{"formula": "HI on Cl-precovered Ru(0001) (6.9 Cl/nm²)", "case": "surface cell area 1.02 nm²", "xc": "RPBE//rev-vdW-DF2", "remark": "the same calculation in rev-vdW-DF2 missed its lab check on clean surfaces; an adsorbed state may be short-lived", "change in adsorption energy relative to the clean surface (positive = weaker binding) [eV]": 0.78}